Relaxed structures from a DFT study of Sn on C's site at the 30° Shockley partial in C (Fd-3m)

They can include metastable forms and reference structures, such as a clean host or a free molecule. Learned potentials proposed many of the starting structures, and made any amorphous part.

The defect in the dipole's cell (C575Sn), relaxed in r2SCAN:
576
Lattice="13.4648 -12.3769 0.6472 12.7765 12.3769 -0.4994 0 0 10.0687" pbc="T T T"
C 7.857 5.916 -0.175
C 10.812 3.851 -0.056
C 16.614 4.387 -0.072
C 12.258 5.907 -0.053
C 16.607 5.918 -0.084
C 9.332 6.424 -0.106
C 18.051 6.443 -0.126
C 9.348 7.97 -0.087
C 9.4 1.784 -0.023
C 13.766 1.8 0.015
C 10.845 2.31 -0.016
C 15.2 2.322 -0.007
C 15.175 3.862 -0.041
C 12.266 4.367 -0.043
C 13.712 6.421 -0.049
C 13.724 7.96 -0.035
C 10.827 8.479 -0.039
C 15.173 8.472 -0.044
C 10.881 10.021 0.014
C 15.201 10.011 -0.008
C 12.351 10.542 0.037
C 8.116 -0.291 0.133
C 12.387 -0.262 0.087
C 16.685 -0.249 0.109
C 9.505 0.239 0.077
C 13.815 0.256 0.07
C 8.141 -1.851 0.206
C 16.804 -1.808 0.186
C 18.367 -4.377 0.312
C 6.735 -3.937 0.312
C 6.735 -2.452 0.303
C 5.279 -4.422 0.375
C 19.846 -3.843 0.383
C 19.826 -2.28 0.365
C 3.857 -1.857 0.467
C 21.379 -1.781 0.592
C 3.893 -0.28 0.559
C 2.516 0.252 0.623
C 2.636 1.816 0.741
C 25.913 -0.264 0.77
C 21.523 -0.227 0.846
C 24.508 0.267 0.808
C 4.134 2.317 0.804
C 4.163 3.862 0.864
C 21.674 2.389 0.987
C 21.685 3.918 1.006
C 5.644 4.357 0.979
C 7.121 6.442 1.047
C 20.224 1.923 1.112
C 8.607 3.842 1.14
C 18.774 4.446 1.126
C 18.773 5.953 1.117
C 6.029 -0.434 1.2
C 7.183 1.746 1.155
C 8.638 2.295 1.188
C 17.361 2.346 1.211
C 13 3.854 1.226
C 17.341 3.888 1.178
C 10.07 4.363 1.18
C 14.445 4.372 1.217
C 10.064 5.908 1.17
C 14.437 5.909 1.206
C 11.529 6.421 1.201
C 15.883 6.425 1.187
C 11.545 7.963 1.218
C 15.891 7.957 1.195
C 13.008 8.477 1.235
C 14.547 -0.258 1.349
C 18.865 -0.215 1.329
C 11.65 0.252 1.336
C 15.961 0.262 1.33
C 11.588 1.795 1.268
C 15.931 1.813 1.258
C 13.029 2.314 1.261
C 13.05 10.02 1.278
C 14.504 10.537 1.279
C 11.768 -10.539 1.383
C 13.219 -10.025 1.385
C 13.245 -8.483 1.429
C 14.705 -7.975 1.446
C 13.227 -3.862 1.444
C 13.188 -2.321 1.412
C 10.284 -1.814 1.419
C 14.624 -1.805 1.407
C 10.222 -0.271 1.362
C 7.347 0.204 1.351
C 20.202 0.437 1.427
C 10.354 -7.956 1.469
C 10.354 -6.423 1.48
C 14.711 -6.432 1.466
C 11.8 -5.912 1.461
C 16.173 -5.923 1.498
C 11.784 -4.375 1.452
C 16.159 -4.377 1.49
C 8.885 -3.878 1.497
C 17.622 -3.857 1.531
C 8.859 -2.342 1.465
C 17.582 -2.311 1.487
C 6.011 -1.906 1.55
C 19.043 -1.76 1.518
C 19.117 -6.456 1.622
C 7.454 -5.925 1.563
C 7.449 -4.409 1.558
C 20.594 -4.371 1.689
C 4.558 -3.911 1.657
C 4.576 -2.389 1.671
C 22.081 -3.875 1.799
C 4.744 0.215 1.793
C 22.114 -2.328 1.854
C 23.625 -1.824 1.917
C 1.801 -0.271 1.864
C 0.389 0.258 1.899
C 23.756 -0.257 2.032
C 22.365 0.274 2.087
C 4.869 1.766 2.059
C 22.394 1.855 2.188
C 6.387 2.248 2.304
C 6.386 3.823 2.287
C 20.959 4.428 2.291
C 7.857 5.917 2.342
C 19.501 2.456 2.364
C 19.498 3.948 2.357
C 7.859 4.354 2.358
C 16.615 4.387 2.445
C 16.608 5.92 2.434
C 9.33 6.427 2.408
C 18.052 6.447 2.393
C 9.343 7.979 2.425
C 18.112 0.285 2.545
C 9.391 1.782 2.497
C 13.768 1.801 2.533
C 18.09 1.851 2.465
C 10.842 2.308 2.503
C 15.203 2.323 2.511
C 10.81 3.849 2.462
C 15.176 3.863 2.477
C 12.265 4.366 2.474
C 12.258 5.907 2.464
C 13.713 6.421 2.468
C 13.726 7.961 2.482
C 10.821 8.484 2.475
C 15.179 8.474 2.473
C 10.863 10.027 2.523
C 15.215 10.015 2.507
C 12.338 10.544 2.549
C 13.925 -10.55 2.628
C 12.391 -0.261 2.606
C 16.712 -0.245 2.599
C 9.465 0.241 2.608
C 13.816 0.256 2.589
C 11.056 -10.015 2.666
C 15.394 -10.035 2.654
C 11.074 -8.475 2.705
C 15.428 -8.492 2.705
C 12.524 -7.966 2.697
C 12.527 -6.427 2.714
C 13.98 -5.916 2.719
C 9.615 -4.385 2.742
C 13.965 -4.375 2.712
C 11.053 -3.864 2.711
C 15.417 -3.861 2.725
C 11.019 -2.325 2.679
C 15.377 -2.319 2.688
C 8.118 -1.833 2.728
C 12.451 -1.806 2.658
C 16.823 -1.793 2.696
C 8.023 -0.299 2.662
C 16.901 -7.989 2.756
C 8.183 -6.432 2.794
C 16.91 -6.438 2.775
C 9.627 -5.915 2.752
C 18.381 -5.927 2.843
C 18.377 -4.365 2.827
C 6.716 -3.893 2.834
C 6.702 -2.35 2.825
C 5.275 -4.41 2.895
C 19.856 -3.836 2.896
C 19.857 -2.268 2.876
C 3.892 -1.856 2.982
C 21.401 -1.783 3.103
C 4 -0.299 3.063
C 2.566 0.247 3.12
C 20.269 0.431 3.181
C 25.888 -0.264 3.282
C 21.592 -0.226 3.301
C 24.469 0.264 3.314
C 2.649 1.812 3.252
C 4.14 2.31 3.316
C 4.167 3.861 3.378
C 20.256 1.907 3.536
C 21.682 2.395 3.485
C 21.688 3.917 3.517
C 5.646 4.357 3.494
C 18.783 4.424 3.636
C 18.778 5.942 3.63
C 7.121 6.444 3.563
C 7.161 1.739 3.682
C 8.63 2.29 3.707
C 17.367 2.344 3.727
C 8.603 3.84 3.658
C 13 3.854 3.743
C 17.345 3.883 3.695
C 10.069 4.362 3.696
C 14.445 4.372 3.734
C 10.063 5.908 3.684
C 14.436 5.909 3.723
C 11.529 6.421 3.715
C 15.882 6.424 3.704
C 11.545 7.964 3.731
C 15.889 7.955 3.714
C 13.009 8.477 3.748
C 18.959 -0.207 3.768
C 11.652 0.251 3.845
C 15.984 0.264 3.836
C 11.589 1.795 3.784
C 15.938 1.812 3.774
C 13.03 2.314 3.777
C 13.05 10.02 3.787
C 14.507 10.537 3.788
C 11.757 -10.542 3.898
C 13.214 -10.027 3.901
C 13.243 -8.484 3.945
C 13.191 -2.32 3.927
C 10.284 -1.815 3.93
C 14.63 -1.803 3.921
C 10.228 -0.27 3.869
C 14.558 -0.257 3.86
C 7.271 0.203 3.936
C 10.354 -7.956 3.983
C 14.704 -7.973 3.963
C 10.354 -6.425 3.996
C 14.712 -6.43 3.982
C 11.8 -5.912 3.977
C 16.176 -5.919 4.015
C 11.784 -4.375 3.969
C 16.165 -4.371 4.005
C 8.885 -3.88 4.007
C 13.228 -3.861 3.96
C 17.631 -3.848 4.044
C 8.86 -2.343 3.976
C 17.599 -2.297 3.996
C 19.074 -1.745 4.02
C 19.118 -6.453 4.137
C 7.455 -5.931 4.069
C 7.45 -4.413 4.063
C 20.595 -4.366 4.205
C 4.553 -3.913 4.18
C 4.565 -2.396 4.208
C 5.985 -1.902 4.161
C 22.081 -3.873 4.316
C 22.115 -2.324 4.373
C 23.618 -1.821 4.435
C 1.812 -0.271 4.362
C 4.665 0.221 4.377
C 0.399 0.258 4.395
C 5.974 -0.431 4.525
C 23.725 -0.255 4.55
C 22.294 0.285 4.597
C 4.848 1.776 4.587
C 22.37 1.85 4.703
C 6.38 2.26 4.824
C 6.383 3.827 4.805
C 20.961 4.42 4.804
C 19.53 2.376 4.865
C 19.515 3.91 4.859
C 7.858 4.355 4.875
C 7.857 5.917 4.858
C 16.608 5.917 4.949
C 9.332 6.425 4.922
C 18.052 6.442 4.904
C 9.348 7.971 4.938
C 18.179 0.293 5.033
C 9.4 1.784 5.012
C 13.768 1.8 5.048
C 18.112 1.835 4.973
C 10.845 2.31 5.018
C 15.204 2.322 5.025
C 10.812 3.852 4.978
C 15.176 3.862 4.992
C 12.265 4.367 4.991
C 16.616 4.385 4.96
C 12.257 5.908 4.981
C 13.711 6.422 4.985
C 13.723 7.961 4.999
C 10.827 8.481 4.987
C 15.173 8.472 4.99
C 10.877 10.023 5.032
C 15.2 10.011 5.025
C 13.928 -10.55 5.139
C 12.387 -0.262 5.12
C 16.743 -0.245 5.09
C 9.505 0.239 5.112
C 13.816 0.255 5.1
C 12.349 10.543 5.058
C 11.046 -10.02 5.182
C 15.397 -10.036 5.167
C 11.07 -8.477 5.221
C 15.429 -8.493 5.219
C 12.522 -7.967 5.214
C 12.527 -6.427 5.23
C 13.981 -5.916 5.235
C 13.966 -4.374 5.227
C 11.051 -3.864 5.227
C 15.419 -3.86 5.239
C 11.017 -2.324 5.195
C 15.38 -2.316 5.199
C 8.141 -1.851 5.24
C 12.449 -1.806 5.173
C 16.829 -1.789 5.203
C 8.115 -0.29 5.168
C 16.902 -7.99 5.27
C 8.181 -6.432 5.31
C 16.911 -6.439 5.29
C 9.626 -5.916 5.268
C 9.613 -4.384 5.259
C 18.377 -4.364 5.343
C 6.735 -3.937 5.345
C 6.735 -2.452 5.337
C 18.381 -5.927 5.358
C 5.279 -4.422 5.407
C 19.854 -3.833 5.412
C 19.855 -2.261 5.395
C 3.856 -1.857 5.501
C 21.392 -1.783 5.628
C 3.892 -0.279 5.593
C 2.515 0.252 5.654
C 25.914 -0.263 5.778
C 21.549 -0.231 5.835
C 24.511 0.266 5.803
C 2.636 1.816 5.774
C 4.134 2.318 5.837
C 4.163 3.863 5.898
C 21.677 2.387 6.013
C 21.687 3.915 6.036
C 5.644 4.358 6.012
C 20.238 1.91 6.109
C 18.781 4.434 6.136
C 18.777 5.945 6.136
C 7.121 6.444 6.08
C 6.028 -0.434 6.235
C 7.183 1.746 6.189
C 8.637 2.296 6.222
C 17.371 2.341 6.24
C 8.607 3.843 6.174
C 17.347 3.883 6.206
C 10.07 4.364 6.214
C 10.064 5.91 6.202
C 14.437 5.909 6.24
C 11.529 6.423 6.234
C 15.884 6.425 6.22
C 15.891 7.957 6.228
C 18.888 -0.216 6.307
C 15.98 0.264 6.336
C 20.246 0.419 6.255
C 11.589 1.795 6.302
C 15.939 1.811 6.285
C 13.031 2.313 6.294
C 13 3.854 6.26
C 14.446 4.371 6.25
C 11.544 7.966 6.25
C 13.007 8.479 6.267
C 13.048 10.022 6.308
C 14.503 10.538 6.311
C 11.766 -10.54 6.408
C 13.217 -10.025 6.415
C 13.19 -2.32 6.442
C 14.628 -1.804 6.433
C 10.223 -0.271 6.395
C 14.557 -0.258 6.365
C 7.347 0.205 6.386
C 11.651 0.252 6.369
C 13.245 -8.483 6.46
C 10.354 -7.957 6.5
C 14.705 -7.975 6.479
C 10.354 -6.424 6.512
C 14.711 -6.432 6.498
C 11.8 -5.912 6.493
C 16.174 -5.922 6.53
C 11.784 -4.375 6.485
C 16.16 -4.376 6.52
C 8.885 -3.879 6.529
C 13.228 -3.861 6.475
C 8.859 -2.343 6.498
C 17.582 -2.306 6.509
C 10.284 -1.814 6.452
C 19.04 -1.758 6.536
C 7.455 -5.928 6.591
C 7.45 -4.411 6.589
C 17.623 -3.855 6.56
C 6.011 -1.906 6.584
C 19.117 -6.455 6.654
C 20.595 -4.367 6.721
C 4.558 -3.911 6.691
C 4.575 -2.389 6.705
C 22.09 -3.886 6.826
C 4.743 0.215 6.827
C 22.145 -2.357 6.876
C 23.651 -1.829 6.938
C 1.799 -0.27 6.894
C 0.387 0.259 6.926
C 23.819 -0.254 7.023
C 22.452 0.256 7.075
C 4.868 1.766 7.093
C 22.401 1.855 7.219
C 6.387 2.248 7.338
C 6.386 3.823 7.321
C 20.965 4.438 7.32
C 19.503 2.491 7.393
C 19.492 3.969 7.37
C 7.858 4.355 7.392
C 7.857 5.918 7.376
C 9.331 6.426 7.443
C 18.054 6.441 7.422
C 9.392 1.782 7.531
C 18.087 1.854 7.506
C 10.842 2.308 7.537
C 15.206 2.321 7.542
C 10.81 3.85 7.496
C 15.178 3.861 7.509
C 12.265 4.367 7.508
C 16.618 4.385 7.477
C 12.257 5.908 7.498
C 16.61 5.918 7.465
C 13.713 6.422 7.502
C 9.348 7.975 7.462
C 13.725 7.963 7.516
C 10.825 8.484 7.511
C 15.178 8.475 7.507
C 15.213 10.016 7.541
C 12.395 -0.261 7.636
C 16.683 -0.251 7.612
C 9.466 0.241 7.642
C 13.823 0.256 7.616
C 18.067 0.266 7.571
C 13.77 1.8 7.564
C 10.875 10.029 7.56
C 12.344 10.545 7.585
C 13.924 -10.549 7.66
C 11.058 -10.011 7.7
C 15.393 -10.035 7.687
C 11.078 -8.469 7.738
C 15.426 -8.494 7.738
C 12.526 -7.965 7.73
C 12.528 -6.425 7.747
C 13.963 -4.377 7.743
C 11.054 -3.863 7.744
C 11.021 -2.324 7.712
C 15.369 -2.325 7.716
C 12.453 -1.805 7.689
C 16.805 -1.808 7.721
C 8.024 -0.299 7.696
C 16.899 -7.991 7.789
C 8.185 -6.427 7.825
C 16.906 -6.442 7.808
C 9.63 -5.911 7.784
C 13.979 -5.917 7.752
C 9.616 -4.382 7.775
C 15.412 -3.868 7.756
C 8.118 -1.833 7.762
C 18.378 -5.932 7.875
C 5.276 -4.414 7.926
C 18.367 -4.375 7.861
C 6.716 -3.895 7.867
C 19.848 -3.839 7.929
C 6.702 -2.351 7.858
C 19.817 -2.279 7.911
C 3.891 -1.856 8.016
C 21.523 -1.829 8.148
C 3.997 -0.299 8.098
C 2.562 0.247 8.155
C 21.984 -0.4 8.311
C 25.899 -0.262 8.319
Sn 20.27 0.316 8.338
C 2.647 1.811 8.286
C 24.495 0.269 8.352
C 4.138 2.31 8.35
C 4.165 3.859 8.412
C 21.699 2.463 8.541
C 5.645 4.356 8.528
C 21.718 3.96 8.554
C 7.12 6.443 8.598
C 7.161 1.739 8.716
C 20.244 2.186 8.653
C 8.63 2.29 8.741
C 8.603 3.84 8.692
C 17.343 3.886 8.731
C 10.069 4.362 8.731
C 18.777 4.434 8.675
C 10.064 5.908 8.721
C 18.777 5.945 8.665
C 15.883 6.424 8.737
C 15.889 7.955 8.747
C 11.59 1.795 8.817
C 15.933 1.812 8.81
C 13.031 2.313 8.811
C 17.362 2.345 8.767
C 13.001 3.854 8.777
C 14.446 4.371 8.767
C 14.437 5.908 8.757
C 11.529 6.421 8.751
C 11.546 7.964 8.769
C 13.009 8.478 8.785
C 13.051 10.021 8.826
C 14.507 10.537 8.826
C 11.764 -10.54 8.933
C 13.216 -10.025 8.936
C 10.23 -0.269 8.903
C 14.554 -0.258 8.895
C 11.655 0.252 8.878
C 15.971 0.264 8.875
C 13.243 -8.484 8.979
C 14.702 -7.977 8.997
C 10.37 -7.931 9.019
C 10.364 -6.41 9.03
C 14.707 -6.437 9.017
C 11.804 -5.905 9.011
C 16.166 -5.931 9.049
C 11.787 -4.371 9.003
C 16.148 -4.394 9.04
C 8.886 -3.879 9.041
C 13.229 -3.86 8.994
C 17.546 -2.366 9.041
C 8.861 -2.343 9.01
C 13.19 -2.32 8.962
C 10.286 -1.814 8.964
C 14.627 -1.805 8.955
C 18.64 -0.364 8.953
C 7.271 0.203 8.97
C 7.455 -5.929 9.103
C 7.45 -4.412 9.097
C 17.598 -3.886 9.081
C 18.973 -1.834 9.081
C 19.116 -6.456 9.172
C 20.593 -4.368 9.243
C 4.554 -3.915 9.213
C 4.565 -2.397 9.242
C 5.985 -1.903 9.194
C 22.087 -3.887 9.364
C 22.143 -2.352 9.431
C 1.81 -0.271 9.403
C 4.664 0.221 9.411
C 0.397 0.259 9.439
C 23.644 -1.828 9.494
C 5.973 -0.432 9.558
C 23.778 -0.253 9.635
C 4.847 1.776 9.622
C 22.372 0.275 9.661
C 22.384 1.864 9.742
C 6.382 3.826 9.84
C 20.962 4.44 9.85
C 6.379 2.26 9.858
C 19.508 2.441 9.946
C 19.495 3.952 9.936
C 7.858 4.355 9.91
C 18.092 1.839 10.02
C 18.088 0.27 10.142
C 13.928 -10.55 10.176
C 11.055 -10.013 10.221
C 15.396 -10.037 10.203
C 11.018 -2.323 10.231
C 15.367 -2.325 10.242
C 12.45 -1.805 10.209
C 11.076 -8.47 10.258
C 15.428 -8.495 10.255
C 12.525 -7.965 10.25
C 16.9 -7.993 10.306
C 8.182 -6.422 10.349
C 12.528 -6.426 10.266
C 16.907 -6.444 10.326
C 9.628 -5.909 10.304
C 13.979 -5.918 10.271
C 9.614 -4.38 10.294
C 13.962 -4.377 10.264
C 11.052 -3.862 10.262
C 15.411 -3.868 10.277
C 18.378 -5.933 10.395
